[PBEsol (partly with r2SCAN force constants) + T-matrix and Boltzmann transport] cassiterite (tin dioxide), Hf at the Sn position (Hf_Sn), neutral charge state, isotropic average (remark: the same calculation in r2SCAN missed its lab check): lattice thermal conductivity at 300 K for a defect concentration of 1 × 10¹⁷ cm⁻³ = 38.4 W/(m K), κ_ph (T = 300 K, n_def = 1 × 10¹⁸ cm⁻³) = 38.3 W/(m K), lattice thermal conductivity at 300 K for a defect concentration of 1 × 10¹⁹ cm⁻³ = 37.4 W/(m K), lattice thermal conductivity at 300 K for a defect concentration of 1 × 10²⁰ cm⁻³ = 31.7 W/(m K), κ_lat(300 K) at a defect concentration of 1×10²¹ cm⁻³ = 18.4 W/(m K)
[r2SCAN+rVV10] chlorinated monoclinic HfO2(-111), with 9.2 Cl per nm², reaction Hf* + 4 Cl* + CH4(g) → Hf vacancy + HfCl3(CH3)(g) + HCl(g) at a top Hf atom (originally bonded to 4 O and 3 Cl), 1.31 nm² cell (remark: this method missed its lab check on which materials etch; includes the strain of a crowded layer; may include a rearrangement of the surface): overall reaction energy, normalized per atom removed = 3.61 eV
[hybrid DFT (HSE06)] V2IrB2 (space group Pnnm), r2SCAN structure, axes c < a < b: average Fermi velocity = 4.21 ×10⁵ m/s
[r2SCAN+rVV10] rock salt-type AlN:Ca,Zr (25% Ca, 25% Zr, relative to all cations), stress-free, Al24Ca12Zr12N48 SQS supercell, one configuration: effective number of nearest neighbors of N = 4.4, average bond length l_av of N = 2.108 Å
[harmonic transition-state theory on r2SCAN+rVV10//rev-vdW-DF2] the reaction Al(Me-amd)Cl2* → Al(Me-amd)Cl* + Cl* on Al-terminated RuAl(100), Me-amd: N,N'-dimethylacetamidinate (remark: the same calculation in rev-vdW-DF2 missed its lab check on barriers): log10(k_1/s⁻¹), forward step, T = 200 °C = 4.9, log10(k_1/s⁻¹), forward step, T = 300 °C = 6.3, log10(k_1/s⁻¹), forward step, T = 400 °C = 7.3, log10 of the reverse rate constant in s⁻¹ at 300 °C, per site at unit coverages = 13.1, log10 of the reaction probability per gas-surface collision at 300 °C = 0.0
[transition-state theory on PBE0-D3(BJ)] the gas-phase reaction SnMe3(NEt2) → SnHMe3 + EtN=CHMe (remark: not checked against measurements): log10 k_uni (s⁻¹) in the high-pressure limit at 200 °C = -13.2, log10 k_uni (s⁻¹) in the high-pressure limit at 300 °C = -8.6, log10 k_uni (s⁻¹) in the high-pressure limit at 400 °C = -5.3
[DFT (PBEsol)] TiO2 in the rutile structure with Sn occupying 1 of the Ti sites in 8 formula units, strained (110) film, lattice-matched in plane to SnO2, space group No. 8, Cm (remark: not checked against measurements): calculated energy band gap = 1.94 eV
[PBE0-D3(BJ)/SMD//B3LYP-D4 with no outer waters] aqueous conversion of [Te(C6H5O7)(OH)4]⁻ (octahedral, singlet, ligand bound by 1 alcohol O and 1 carboxyl O, protonated at carboxyl O) to [TeO(C6H5O7)(OH)2]⁻ (octahedral, singlet, ligand bound by 1 alcohol O and 2 carboxyl O, protonated at carboxyl O), balanced by liquid water; ligand, in any protonation state: citrate (remark: not checked against measurements): ΔG° at 25 °C = -3.5 kJ/mol
[HSE06 ΔSCF on r2SCAN+rVV10 geometries] SiO2(101) (α-cristobalite, single SiOH: 4.9 nm⁻²), Hf atom (in Cl3HfOZn; bonded to O and 3 Cl) of the adsorbed product of the step Zn-O-H* + HfCl4 → Zn-O-HfCl3* + HCl (earlier: ZnMe2 binds at O-H and loses Me as CH4, then H2O replaces the grafted group's Me with OH, releasing CH4), coverage 0.61 × 10¹⁴ cm⁻² (remark: not checked against measurements; the product may have lower forms; less sure for a transition metal in a compound): XPS chemical shift of Hf 4f7/2 vs. Hf bonded to 4 Cl in HfCl4(g) = -1.47 eV
[DFT (PBEsol)] Pca2₁ ZrO2 with La on 6.25% and Nb on 6.25% of the cation sites, one Zr28La2Nb2O64 quasi-random supercell as a single-domain (001) film, equibiaxial strain of +2%, Voigt axes set with 1 on the long axis and 3 on the polarization vector counted from the fluorite structure (remark: not checked against measurements): C44 = 70 GPa, C55 = 51 GPa, C66 = 82 GPa
[DFT (PBEsol)] α-molybdenum disilicide (space group #139), Rh at the Mo position (Rh_Mo) (remark: not checked against measurements): lowest principal value of the force dipole tensor (positive when it dilates the crystal) = -3.4 eV, P_2, elastic dipole tensor eigenvalue with P_1 ≤ P_2 ≤ P_3 (positive for expansion) = 0.6 eV, largest principal value of the elastic dipole tensor (positive for lattice expansion) = 0.6 eV
[r2SCAN + defect scattering theory] rhodium (space group #225), Ti substitutional (Ti_Rh): residual resistivity per atomic percent in the dilute limit = 2.58 μΩ cm per at.%